CaCu5 (P6/mmm) | DFT-PBEsol | ab-plane electron-phonon resistivity at 300 K: 7.153 uOhm cm | ρph(300 K) along c: 3.979 uOhm cm | electron-phonon mass enhancement parameter λ: 0.200 | electronic mean free path at T = 300 K: 17.06 nm
CuAl3 (I4/mmm) | DFT (r2SCAN) | bulk resistivity at room temperature: 4.4 uOhm cm